{"formula": "thallic fluoride", "sg": "Pnma", "case": "(010) face, film thickness 10.6 Å", "xc": "PET-MAD-S 1.6 (machine-learned potential)", "surface energy [J/m2]": 0.3}
{"formula": "FrLi2As", "sg": "Pmmn", "case": "(010) surface, 17.6 Å film", "xc": "HISS", "ionization energy [eV]": 3.0}
{"formula": "NbNi2Al3", "sg": "P4/mmm", "case": "(110) surface, 6.0 Å film", "xc": "DFT (PBEsol)", "work function [eV]": 4.6}
{"formula": "Zr4C2SbS", "sg": "P-6m2", "case": "(11-20) surface, 8.5 Å film", "xc": "HSE06 hybrid DFT", "theoretical band gap [eV]": 0.0}
{"formula": "B2PAs", "sg": "I-42d", "case": "(110) face, film thickness 6.6 Å", "xc": "PBEsol+D3(BJ)", "electron affinity [eV]": 4.9}
{"formula": "Ag8As", "sg": "I4/mmm", "case": "point defect Pd_Ag (next to 10 Ag and 2 As), substituted fraction x = 1/24", "xc": "HSE06 hybrid DFT", "substitution energy [eV]": -0.6}
{"formula": "Pd4AuIn3", "sg": "P4/mmm", "xc": "r2SCAN+SOC", "density of states within about 0.4 eV of the Fermi level [states/eV per atom]": 0.353}
{"formula": "Ca5MnSe6", "sg": "C2/m", "case": "point defect As_Se (site 2 of 2), substituted fraction x = 1/18", "xc": "DFT (PBEsol)", "net spin moment of the cell [μB]": 14, "largest spin moment on one atom [μB]": 4.450}
{"formula": "BaPdO3", "sg": "C2/m", "case": "(100) face, film thickness 14.6 Å", "xc": "HISS", "electron affinity [eV]": 1.6}
{"formula": "Ca3Mg2Ag", "sg": "P4/mmm", "case": "Zn substituting for Mg, 1 in 8", "xc": "r2SCAN+rVV10", "substitution energy [eV]": -0.1}
{"formula": "Rh3Zn2Al", "sg": "Cmmm", "case": "point defect Vac_Zn^0 (site 3 of 3), 36-atom simulation cell", "xc": "HSE03", "density of states within about 0.4 eV of the Fermi level [states/eV per atom]": 0.339}
{"formula": "Zr3Pd4Sb4", "sg": "P1", "case": "point defect Vac_Pd^0 (site 3 of 4), 33-atom cell, μi = μi(pure element)", "xc": "DFT-LDA", "remark": "doubtful: it includes the strain energy of another functional's geometry", "defect formation energy [eV]": 1.5}